Computed values

* Lu₂Ba₃Se₆ in No. 139: DFT-LDA computed bandgap energy 1.03 eV